DFT results

B2 HoRh | DFT-r2SCAN | median phonon energy weighted by contribution to the resistivity at 77 K 8.5 meV
ErCuSb2 (space group P4/nmm, no. 129) | DFT-r2SCAN | median phonon energy weighted by contribution to the resistivity at 77 K 10 meV
Pd3Te2 (space group R32, no. 155) | DFT-r2SCAN | median phonon energy weighted by contribution to the resistivity at 77 K 11 meV
Zr4SiN2 (space group Cmcm, no. 63) | DFT-r2SCAN | median phonon energy weighted by contribution to the resistivity at 77 K 17 meV